LaCo4B [#191] by DFT (r2SCAN) -> density 8.20 g/cm3, decomposition energy (negative if stable) 96 meV per atom, energy of cohesion 4.94 eV atom⁻¹, electronic density of states at the Fermi level N(EF) 0.56 per eV per atom
ScO(IO3) [#62] by r2SCAN+D4 -> density 4.17 g/cm3, decomposition energy (negative if stable) 65 meV per atom
Pa2CBr [#166] by r2SCAN+rVV10 -> density 11.66 g/cm3, decomposition energy (negative if stable) 54 meV per atom, energy of cohesion 6.54 eV atom⁻¹, electronic density of states at the Fermi level N(EF) 0.97 per eV per atom
TiNb2MoO10 [#4] by rev-vdW-DF2 -> density 4.23 g/cm3, decomposition energy (negative if stable) 55 meV per atom
LiGeO2F [#12] by r2SCAN+rVV10 -> density 4.63 g/cm3, decomposition energy (negative if stable) 72 meV per atom, energy of cohesion 4.80 eV atom⁻¹
Fe8AuB8 [#71] by DFT (r2SCAN) -> density 8.23 g/cm3, decomposition energy (negative if stable) 48 meV per atom, energy of cohesion 5.51 eV atom⁻¹, electronic density of states at the Fermi level N(EF) 0.41 per eV per atom
Ba3HgMn4(SO4)8 [#1] by r2SCAN+U -> density 3.94 g/cm3, decomposition energy (negative if stable) 21 meV per atom
Sc2TiN3 [#129] by DFT (r2SCAN) -> density 4.65 g/cm3, decomposition energy (negative if stable) 20 meV per atom, energy of cohesion 6.60 eV atom⁻¹, electronic density of states at the Fermi level N(EF) 0.16 per eV per atom
NbW2B [#59] by DFT (r2SCAN) -> density 14.33 g/cm3, decomposition energy (negative if stable) 13 meV per atom, energy of cohesion 7.56 eV atom⁻¹, electronic density of states at the Fermi level N(EF) 0.27 per eV per atom
LiZr2Ta2C3O2 [#10] by DFT (r2SCAN) -> density 8.82 g/cm3, decomposition energy (negative if stable) 54 meV per atom, energy of cohesion 7.39 eV atom⁻¹, electronic density of states at the Fermi level N(EF) 0.26 per eV per atom
NiHf7O16 [#15] by DFT (r2SCAN) -> density 9.27 g/cm3, decomposition energy (negative if stable) 85 meV per atom, energy of cohesion 7.30 eV atom⁻¹
Ag2CdSnSe2S2 [P2/m] by r2SCAN+rVV10 -> density 6.67 g/cm3, decomposition energy (negative if stable) 46 meV per atom, energy of cohesion 3.22 eV atom⁻¹, electronic density of states at the Fermi level N(EF) 0.22 per eV per atom
SrTh2N3F [#166] by r2SCAN+rVV10 -> density 8.56 g/cm3, decomposition energy (negative if stable) 24 meV per atom, energy of cohesion 6.57 eV atom⁻¹
HfTa2C3 [#71] by DFT (PBEsol) -> density 14.11 g/cm3, decomposition energy (negative if stable) 3 meV per atom, electronic density of states at the Fermi level N(EF) 0.28 per eV per atom
Sc3Hf2Ga3 [#193], non-spin-polarized by DFT (r2SCAN) -> density 7.11 g/cm3, energy of cohesion 4.70 eV atom⁻¹, electronic density of states at the Fermi level N(EF) 0.868 per eV per atom
BaThAlP3 [#63] by DFT (r2SCAN) -> density 4.98 g/cm3, decomposition energy (negative if stable) 25 meV per atom, energy of cohesion 4.92 eV atom⁻¹